Compound	Symmetry	Case	Functional	Remark	Result
VCr2CoRh4	I4/mmm	-	SevenNet-0 (machine-learned potential)	-	volume per atom 13.3 A^3/atom
tetragonal VTi2C3	I4/mmm	-	DFT (PBEsol)	-	density of states within about 0.4 eV of the Fermi energy 0.356 states/eV per atom; arithmetic mean of the Voigt and Reuss shear moduli 204.5 GPa; Hill Young's modulus E_H 495.5 GPa; elastic constant C11 541.3 GPa; elastic constant C12 186.2 GPa; elastic constant C13 126.9 GPa
trigonal FeBaS2O8	P-3	neutral missing O atom (3-fold site), 36-atom cell	hybrid DFT (HSE06)	doubtful	calculated largest spacing between adjacent energy levels near the Fermi level 3.883 eV
In2Ga4PAs5	Cm	-	r2SCAN0	-	calculated largest spacing between adjacent energy levels near the Fermi level 1.815 eV; calculated highest occupied to lowest unoccupied eigenvalue gap 1.815 eV